Simulation summary

1. Mo on a Ni site at the Σ9 (221)[1-10] symmetric tilt grain boundary of CsCl-structured NiAl, one segregated atom for every 0.74 nm² of boundary: r2SCAN (remark: not checked against measurements) segregation energy from a substitutional site in bulk NiAl (negative if bound) (most stable site) -0.51 eV
2. W-for-Ni substitution at the coincidence-type interphase boundary between (110)-oriented NiAl and (0001)-oriented Ru, one solute atom per 0.93 nm², with Ru strained -0.2% and -2.2% to fit a 8:15 surface-cell match at 30° rotation: r2SCAN (remark: not checked against measurements; an idealized interface, with no sites tried inside the Ru) segregation energy from a substitutional site in bulk NiAl (negative if bound) (most stable site) -0.95 eV